formula  symmetry  system  theory  net moment [μB per atom]
Ni4PdLa  #65  -  rev-vdW-DF2  0.17
AlNi2Pd  #123  -0.5% uniaxial strain along [001]  WC  0.11